{"compound": "amorphous InGaZnO4 of low density (5.24 g/cm³)", "system": "O atom (bonded to 4 In; 3.67 Å from the defect) at interstitial H (charge +1; as a hydroxyl; nearest metals Zn at 2.4 Å, Zn at 2.4 Å, In at 2.7 Å, In at 2.7 Å and In at 2.7 Å)", "method": "DFT-r2SCAN", "remark": "such values missed their lab check; a learned potential made the glass", "nuclear quadrupole coupling constant C_Q of ¹⁷O [MHz]": -1.07, "electric field gradient asymmetry parameter": 0.88}